Calculated properties

r2SCAN+rVV10 gives one Kr atom in amorphous phase of Y₂Si₂O₇ (at rest in the lowest-energy site of one cell, centered 2 Å from the nearest atom of the pristine glass, shortest contact Kr–O 2.89 Å) (remark: a learned potential made the glass; bonds of the glass change) a Bader effective charge of krypton of 0.00 e, a maximum displacement d_max of any glass atom of 2.03 Å, a ΔE_strain of the amorphous host of 0.82 eV and a residual strain energy after gas removal of 0.16 eV.